## Ra2PtScO6 (Fm-3m)
r2SCAN results
field gradient Vzz (Ra): 0.00 ×10²¹ V/m²
field gradient Vzz (Pt): 0.00 ×10²¹ V/m²
field gradient Vzz (Sc): 0.00 ×10²¹ V/m²
field gradient Vzz (O): 11.9 ×10²¹ V/m²
field gradient's asymmetry (O): 0.00
quadrupole coupling size (O): 7.38 MHz

## Sr2GaGeAs (P21/m)
r2SCAN+rVV10 results
field gradient Vzz (Ga): 12.8 ×10²¹ V/m²
field gradient's asymmetry (Ga): 0.19
quadrupole coupling size (Ga): 53.0 MHz
highest NQR line (Ga): 26.7 MHz
field gradient Vzz (Ge): -3.09 ×10²¹ V/m²
field gradient's asymmetry (Ge): 0.99

## Ru₂WAl (No. 123)
r2SCAN results
field gradient Vzz (Al): -0.49 ×10²¹ V/m²
field gradient's asymmetry (Al): 0.00
quadrupole coupling size (Al): 1.72 MHz
highest NQR line (Al): 0.516 MHz

## Ca₄Rh₂Zn₃ (No. 12)
r2SCAN results
field gradient Vzz (Rh): 8.16 ×10²¹ V/m²
field gradient's asymmetry (Rh): 0.68

## BaNi2Rh (R-3m)
r2SCAN results
field gradient Vzz (Ba): -17.1 ×10²¹ V/m²
field gradient's asymmetry (Ba): 0.00
quadrupole coupling size (Ba): 97.7 MHz
highest NQR line (Ba): 48.9 MHz
field gradient Vzz (Ni): -0.91 ×10²¹ V/m²
field gradient's asymmetry (Ni): 0.00

## CsGdTeSe (No. 186)
r2SCAN+rVV10 results
field gradient Vzz (Cs): -12.7 ×10²¹ V/m²
field gradient's asymmetry (Cs): 0.00
quadrupole coupling size (Cs): 1.05 MHz
highest NQR line (Cs): 0.226 MHz
field gradient Vzz (Gd): 2.76 ×10²¹ V/m²
field gradient's asymmetry (Gd): 0.07

## Sr₂Ni₂Zn₃ (No. 12)
r2SCAN results
field gradient Vzz (Sr): -8.50 ×10²¹ V/m²
field gradient's asymmetry (Sr): 0.58
quadrupole coupling size (Sr): 62.7 MHz
highest NQR line (Sr): 10.2 MHz
field gradient Vzz (Ni): 4.29 ×10²¹ V/m²
field gradient's asymmetry (Ni): 0.68

## Al₂BiP (No. 122)
r2SCAN+rVV10 results
field gradient Vzz (Al): -1.02 ×10²¹ V/m²
field gradient's asymmetry (Al): 0.56
quadrupole coupling size (Al): 3.60 MHz
highest NQR line (Al): 1.02 MHz
field gradient Vzz (Bi): -3.47 ×10²¹ V/m²
field gradient's asymmetry (Bi): 0.00

## YAg₂InS₄ (No. 74)
r2SCAN results
field gradient Vzz (Y): -2.46 ×10²¹ V/m²
field gradient's asymmetry (Y): 0.14
field gradient Vzz (In): 6.90 ×10²¹ V/m²
field gradient's asymmetry (In): 0.23
quadrupole coupling size (In): 129 MHz
highest NQR line (In): 21.4 MHz

## Sc₆Pt₂S (No. 14)
r2SCAN results
field gradient Vzz (S): -1.20 ×10²¹ V/m²
field gradient's asymmetry (S): 0.94
quadrupole coupling size (S): 2.01 MHz
highest NQR line (S): 1.14 MHz

## RbCdHfF₇ (No. 63)
r2SCAN results
field gradient Vzz (Hf): -4.62 ×10²¹ V/m²
field gradient's asymmetry (Hf): 0.83
quadrupole coupling size (Hf): 376 MHz
highest NQR line (Hf): 74.7 MHz

## La₆RhAu₃ (No. 14)
r2SCAN results
field gradient Vzz (Rh): 6.87 ×10²¹ V/m²
field gradient's asymmetry (Rh): 0.38

## cubic Laves phase EuRh₂
r2SCAN results
field gradient Vzz (Eu): 0.00 ×10²¹ V/m²
field gradient Vzz (Rh): -5.07 ×10²¹ V/m²
field gradient's asymmetry (Rh): 0.00

## TiAlSi (No. 63)
r2SCAN results
field gradient Vzz (Ti): -3.00 ×10²¹ V/m²
field gradient's asymmetry (Ti): 0.68
quadrupole coupling size (Ti): 17.9 MHz
highest NQR line (Ti): 3.65 MHz
field gradient Vzz (Al): 0.78 ×10²¹ V/m²
field gradient's asymmetry (Al): 0.12

## RbAt₂F (No. 123)
r2SCAN+rVV10 results
field gradient Vzz (Rb): 2.66 ×10²¹ V/m²
field gradient's asymmetry (Rb): 0.00
quadrupole coupling size (Rb): 8.59 MHz
highest NQR line (Rb): 4.29 MHz
field gradient Vzz (At): 279 ×10²¹ V/m²
field gradient's asymmetry (At): 0.00

## Gd₆TcO₁₂ (No. 148)
r2SCAN results
field gradient Vzz (Gd): -25.4 ×10²¹ V/m²
field gradient's asymmetry (Gd): 0.41
quadrupole coupling size (Gd): 781 MHz
highest NQR line (Gd): 401 MHz
field gradient Vzz (Tc): -12.0 ×10²¹ V/m²
field gradient's asymmetry (Tc): 0.00

## Cs₂PdI₂Cl₄ (No. 139)
r2SCAN+rVV10 results
field gradient Vzz (Cs): 3.53 ×10²¹ V/m²
field gradient's asymmetry (Cs): 0.00
quadrupole coupling size (Cs): 0.293 MHz
highest NQR line (Cs): 0.063 MHz
field gradient Vzz (I): 122 ×10²¹ V/m²
field gradient's asymmetry (I): 0.00

## CsSbSiS₄ (No. 11)
r2SCAN+rVV10 results
field gradient Vzz (Cs): 5.57 ×10²¹ V/m²
field gradient's asymmetry (Cs): 0.47
quadrupole coupling size (Cs): 0.462 MHz
highest NQR line (Cs): 0.097 MHz
field gradient Vzz (Sb): -15.8 ×10²¹ V/m²
field gradient's asymmetry (Sb): 0.41

## NaP₅ (No. 62)
r2SCAN results
field gradient Vzz (Na): -0.73 ×10²¹ V/m²
field gradient's asymmetry (Na): 0.22
quadrupole coupling size (Na): 1.84 MHz
highest NQR line (Na): 0.928 MHz

## Sr₄MnSn₃O₁₂ (No. 229)
r2SCAN+U results
field gradient Vzz (Sr): -2.13 ×10²¹ V/m²
field gradient's asymmetry (Sr): 0.00
quadrupole coupling size (Sr): 15.7 MHz
highest NQR line (Sr): 2.62 MHz
field gradient Vzz (Mn): -0.007 ×10²¹ V/m²
field gradient's asymmetry (Mn): 0.10

## TlCeBr₄ (No. 15)
r2SCAN+U results
field gradient Vzz (Tl): -5.04 ×10²¹ V/m²
field gradient's asymmetry (Tl): 0.00

## NaTlSr₂I₆ (No. 146)
r2SCAN+rVV10 results
field gradient Vzz (Na): 0.045 ×10²¹ V/m²
field gradient's asymmetry (Na): 0.00
quadrupole coupling size (Na): 0.112 MHz
highest NQR line (Na): 0.056 MHz
field gradient Vzz (Tl): 2.96 ×10²¹ V/m²
field gradient's asymmetry (Tl): 0.00

## K₂CaMgBi₂ (No. 115)
r2SCAN+rVV10 results
field gradient Vzz (K): -0.37 ×10²¹ V/m²
field gradient's asymmetry (K): 0.27
quadrupole coupling size (K): 0.546 MHz
highest NQR line (K): 0.276 MHz
field gradient Vzz (Ca): 0.39 ×10²¹ V/m²
field gradient's asymmetry (Ca): 0.00

## Ti₃IrCu₂ (No. 65)
r2SCAN results
field gradient Vzz (Cu): -0.98 ×10²¹ V/m²
field gradient's asymmetry (Cu): 0.66
quadrupole coupling size (Cu): 5.23 MHz
highest NQR line (Cu): 2.80 MHz